Computed values

Crystal & Space group & Functional & V/N [A^3/atom] \\
\hline
Cu$_2$MgSiSe$_2$Te$_2$ & Fmm2, orthorhombic & PBEsol+U & 24.4 \\